Simulation summary

Task: estimate the r²SCAN+rVV10 result for the reaction [C2H3O2]* + Mo(PhEt)2 → [C2H3O2]Mo(PhEt)* + PhEt (Mo(PhEt)2 = bis(ethylbenzene)molybdenum) at a full inhibitor layer of acetic acid (bound by AcOH + OH* → C2H3O2* + H2O; 3.4 per nm²), less one molecule per cell, on amorphous SiO2 with 4.1 OH per 100 Å² of surface (1.45 nm² cell) (remark: not checked against measurements; one patch of a glass that a learned potential made; the separated products may be too high; the slab has a lower form).
Answer: reaction energy including product desorption, relative to the separated reactants 1.55 eV